First-principles data

We ran r2SCAN on r2SCAN+rVV10 geometries on a C atom (bonded to 3 H and C) of intact adsorbed acetic acid on pristine Si₀.₅Ge₀.₅(100) with buckled dimers in a p(2×2) arrangement (θ = 0.82 nm⁻²) (remark: one random arrangement of the alloy; less sure, as electrons probably drifted into a level that the hole pulls down) and found that its Bader charge of C (with the core hole, counting its charge) is -1.14 e and its adsorbate's gain of Bader electrons with the core hole (which overstates the charge transfer) is 0.29.
When an O atom (bonded to 2 In and 2 Zn at 1.95 to 2.28 Å) in amorphous indium zinc oxide with an atomic In:Zn ratio of 1:1 (melt-quench model no. 4, without defects) is calculated with LAK on r2SCAN geometries (remark: such values missed their lab check; a learned potential made the glass; the sign means little, as η is near 1), the quadrupole coupling C_Q of ¹⁷O is -1.78 MHz.
When interstitial O at the 1/2⟨111⟩ edge dislocation in Ta [Im3̄m] (Burgers vector b = 1/2⟨111⟩, ξ = ⟨112⟩, glide on (110), linear defect density of 1 per 8.0 Å) is calculated with PBEsol (remark: the same calculation in r2SCAN missed its lab check; may be wrong, to judge by measurements), the binding energy to the dislocation (positive if they attract) is 0.30 eV.
When CH₃O overlayer on Ru(101̄1) (surface cell area 0.93 nm²) is calculated with rev-vdW-DF2, the work function (6.5 per nm²) is 3.22 eV, the mean Bader charge per adsorbate (6.5 per nm²) is -0.51 e, the work function (7.6 per nm²) is 3.30 eV, the mean Bader charge per adsorbate (7.6 per nm²) is -0.50 e, the work function (8.6 per nm²) is 3.05 eV and the mean Bader charge per adsorbate (8.6 per nm²) is -0.50 e.
We ran scalar-relativistic r2SCAN on a single gas-phase pair of neutral Si and Y atoms (most stable electronic state found, E = 0 for the dissociated atoms) (remark: not checked against measurements) and found that its interaction energy (1.8 Å apart) is 2.053 eV, its interaction energy (2 Å apart) is -0.760 eV and its interaction energy (2.2 Å apart) is -1.884 eV.
We ran ωB97M-V//ωB97X-D3(BJ) on the gas-phase dissociative ionization e⁻ + IrO2F → IrO2⁺ + F + 2 e⁻ (remark: not checked against measurements) and found that its thermochemical threshold energy at 0 K is 14.58 eV.
We ran r2SCAN on Si-substituted wurtzite AlN (cation-site fraction 18.8%) with compensating cation vacancies (cation-site fraction 6.25%) (zero pressure, one Al₃₆Si₉N₄₈ SQS) and found that its static permittivity perpendicular to c (at fixed strain) is 7.96 and its static permittivity along c (at fixed strain) is 9.76.
When As on Ge's site in rutile GeO2 [P42/mnm] (charge +1, atom: O with 1 As at 1.83 Å and 2 Ge at 1.91 to 1.97 Å, 1.8 Å from the defect) is calculated with PBEsol ΔSCF on r2SCAN geometries (remark: such values missed their lab check), the core-level O 1s binding-energy shift (relative to the perfect crystal) is 0.68 eV.
We ran r2SCAN on the point defect Agᵢ in alpha-quartz SiO₂ [P3₂21] (total magnetization (μB): 1 for q = 0, 0 for q = -1, metastable minimum for q = 0) (remark: one charge is never the lowest (negative U); such energies were too low in their lab check) and found that its vertical emission energy if radiative (electron capture at charge 0) is 2.42 eV, its vertical photoionization energy (electron release from charge -1) is 4.54 eV, its vertical emission energy if radiative (hole capture at charge -1) is 2.07 eV and its vertical photoionization energy (hole release from charge 0) is 4.19 eV.
When W [Im-3m] (r2SCAN structure) is calculated with r2SCAN + Boltzmann transport with a constant relaxation time (remark: this method missed its lab check on Hall coefficients for a constant mean free path; the mean Hall coefficient's sign depends on the scattering that is assumed), the ordinary weak-field Hall coefficient at 295 K (negative if electron-like) is 0.186 ×10⁻¹⁰ m³/C.
When rutile TiO₂ with 2 Sc_Ti and 1 V_O per 8-f.u. cell (single-domain (001) film held at +2% biaxial strain, 0 K, fixed cell, most favorable configuration found, Imm2 (No. 44), ideal rutile coordinate system with a ≤ b) is calculated with PBEsol (remark: the same calculation in r2SCAN+rVV10 missed its lab check; undoped rutile TiO2 comes out much too soft), the permittivity between fields of ±1 MV/cm (normal to the film) is 39.9, the polarization induced by 1 MV/cm (normal to the film) is 3.44 μC/cm² and the energy density stored at 1 MV/cm (normal to the film) is 1.71 J/cm³.
When polar orthorhombic (Pca21) ZrO2 with Sn on 6.25% of the cation sites and uncompensated vacancies on 3.12% of the O sites (stress-free, one quasi-random Zr30Sn2O62 cell, single domain, axis 1 the long one and 3 along the polarization as counted from fluorite) is calculated with PBEsol (remark: not checked against measurements), the elastic constant C44 is 74 GPa, the elastic constant C55 is 75 GPa and the elastic constant C66 is 99 GPa.